DFT results

[DFT (r2SCAN)] BeMgNaScSe5Zn (space group R3m): D_calc = 4.14 g/cm3, E_compound − E_competing phases = 59 meV per atom, cohesive energy of the solid = 3.80 eV/atom
[r²SCAN0] barium calcium tin oxide (Ba7Ca8SnO16) (space group Pmc21): D_calc = 4.93 g/cm3, E_compound − E_competing phases = 118 meV per atom
[DFT (r2SCAN)] intermetallic Ba2PdGa (space group P21/m): D_calc = 5.62 g/cm3, E_compound − E_competing phases = 27 meV per atom, cohesive energy of the solid = 3.28 eV/atom, N(EF) = 0.84 per eV per atom
[DFT (r2SCAN)] nickel platinum boride (Ni3Pt7B) (space group Cmcm): D_calc = 17.19 g/cm3, E_compound − E_competing phases = 70 meV per atom, cohesive energy of the solid = 5.55 eV/atom, N(EF) = 0.72 per eV per atom
[DFT (r2SCAN)] Cs3Ti5O11 (space group P21/m): D_calc = 4.72 g/cm3, E_compound − E_competing phases = 36 meV per atom, cohesive energy of the solid = 5.97 eV/atom, N(EF) = 0.16 per eV per atom
[DFT (r2SCAN)] CuFeS2 (space group I-42d): D_calc = 4.23 g/cm3, E_compound − E_competing phases = -39 meV per atom, cohesive energy of the solid = 4.16 eV/atom; vs lab value: density = 4.3 g/cm³ (chalcopyrite, specific gravity)
[DFT (r2SCAN)] MnCo10Al9 (space group I4/m): D_calc = 6.46 g/cm3, E_compound − E_competing phases = 12 meV per atom, cohesive energy of the solid = 4.63 eV/atom, N(EF) = 0.29 per eV per atom
[r²SCAN+rVV10] Bi2Cd3OF10 (space group R-3m): D_calc = 7.26 g/cm3, E_compound − E_competing phases = 67 meV per atom, cohesive energy of the solid = 3.71 eV/atom
[r²SCAN+rVV10] Na2ZnSi2P4 (space group P-4m2): D_calc = 2.86 g/cm3, E_compound − E_competing phases = 120 meV per atom, cohesive energy of the solid = 3.44 eV/atom
[DFT (r2SCAN)] CaSiAs2 (space group I-42d): D_calc = 3.75 g/cm3, E_compound − E_competing phases = 74 meV per atom, cohesive energy of the solid = 3.81 eV/atom
[DFT (r2SCAN)] Ni3SnAs (space group Pnma): D_calc = 8.78 g/cm3, E_compound − E_competing phases = 36 meV per atom, cohesive energy of the solid = 4.24 eV/atom, N(EF) = 0.43 per eV per atom
[DFT (r2SCAN)] Y4Se5 (space group I4/m): D_calc = 5.30 g/cm3, E_compound − E_competing phases = 9 meV per atom, cohesive energy of the solid = 5.38 eV/atom, N(EF) = 0.34 per eV per atom
[DFT (r2SCAN)] intermetallic CoNi2 (space group P63/mmc): D_calc = 9.24 g/cm3, E_compound − E_competing phases = 24 meV per atom, cohesive energy of the solid = 4.65 eV/atom, N(EF) = 1.16 per eV per atom
[DFT (r2SCAN)] BaMg2(AsO4)2 (space group R-3): D_calc = 4.55 g/cm3, E_compound − E_competing phases = -21 meV per atom, cohesive energy of the solid = 4.96 eV/atom
[r²SCAN+rVV10] SiTa2Te4 (space group P21/c): D_calc = 8.30 g/cm3, E_compound − E_competing phases = -22 meV per atom, cohesive energy of the solid = 4.95 eV/atom
[DFT (r2SCAN)] intermetallic TiMo2Au (space group P4/nmm): D_calc = 11.29 g/cm3, E_compound − E_competing phases = 2 meV per atom, cohesive energy of the solid = 5.09 eV/atom, N(EF) = 0.37 per eV per atom
[DFT (r2SCAN)] B9C2N9 (space group Pm): D_calc = 2.21 g/cm3, E_compound − E_competing phases = 53 meV per atom, cohesive energy of the solid = 6.87 eV/atom
[DFT (r2SCAN)] scandium zirconium nitride (Sc4ZrN4) (space group I4/m): D_calc = 4.67 g/cm3, E_compound − E_competing phases = 52 meV per atom, cohesive energy of the solid = 6.44 eV/atom, N(EF) = 0.27 per eV per atom
[r²SCAN+rVV10] ClO3Sn2Y (space group P4/nmm): D_calc = 5.72 g/cm3, E_compound − E_competing phases = 37 meV per atom, cohesive energy of the solid = 5.33 eV/atom
[r²SCAN+rVV10] nickel gold gallium sulfide (Ni7AuGa16S32) (space group C2/m): D_calc = 4.16 g/cm3, E_compound − E_competing phases = 25 meV per atom, cohesive energy of the solid = 4.01 eV/atom
[DFT (r2SCAN)] NaCuO2 (space group Cmcm): D_calc = 3.82 g/cm3, cohesive energy of the solid = 3.81 eV/atom
[DFT (r2SCAN)] CNTi2 (space group P63/mmc): D_calc = 5.06 g/cm3, E_compound − E_competing phases = 129 meV per atom, cohesive energy of the solid = 6.82 eV/atom, N(EF) = 0.33 per eV per atom
[DFT (r2SCAN)] MgCu2-type Al2Ho: D_calc = 6.12 g/cm3, E_compound − E_competing phases = -94 meV per atom, N(EF) = 0.66 per eV per atom; vs lab value: density = 6.095 g/cm³ (X-ray density)
[r²SCAN+rVV10] calcium palladium tin oxide (Ca3PdSnO6) (space group C2/c): D_calc = 5.06 g/cm3, E_compound − E_competing phases = 112 meV per atom, cohesive energy of the solid = 5.28 eV/atom